First-principles data

With our DFT code (r2SCAN), we obtain for Ge, doped with 10^20 cm⁻³ Ga, grown at 800 °C (remark: an upper limit) a common logarithm of the compensating charge per cubic centimetre of 12.
Calculations on WS2, doped with 10^20.51 cm⁻³ Nb, grown at 1100 °C with anion share 0.7 with our DFT code (r2SCAN) (remark: an upper limit) yield a common logarithm of the compensating charge per cubic centimetre of 12.
With our DFT code (r2SCAN), we obtain for Cu2O doped to 10^15 cm⁻³ with calcium, grown at 860 °C in 10^0 bar of hydrogen with the anion chemical potential a fraction 1 of the way from the anion-poor to the anion-rich limit, and subsequently annealed at 500 °C (remark: hydrogen from H2 or its compound with the anion, whichever gives it the lower chemical potential) a common logarithm of the compensating charge per cubic centimetre of 15.97.
Calculations on GaAs doped to 10^18.35 cm⁻³ with beryllium, grown at 575 °C in 10^−0.5 bar of hydrogen with the anion chemical potential a fraction 0.5 of the way from the anion-poor to the anion-rich limit, and subsequently annealed at 575 °C with VASP (PBEsol) (remark: an upper limit) yield a common logarithm of the compensating charge per cubic centimetre of 12.